First-principles data

We ran HSE06 on MgZn3Se4 in Amm2, no. 38 (remark: doubtful: it includes the strain energy of another functional's geometry) and found that its excess enthalpy over a mechanical mixture of P42/mnm MgSe and P42/mnm ZnSe is 9.097 meV/atom.